DFT results

Zn diffusion in bulk hcp Ru
functional: RPBE
remark: the same calculation in r2SCAN missed its lab check
Zn_Ru–V_Ru pair migration barrier: 2.02 eV